Calculated properties

formula; space group; theory; result
Hf3TaS6TeSe; Cm; M11-L; N(E) within ~0.4 eV of E_F 0.395 states/eV per atom
cubic K2NbRuO6; Fm-3m; GGA-PBEsol; "frequency of the lowest Γ-point optical mode (negative values denote imaginary frequencies) 181.3 1/cm; EPC constant λ 0.151; electronic mean free path at T = 300 K 10.69 nm"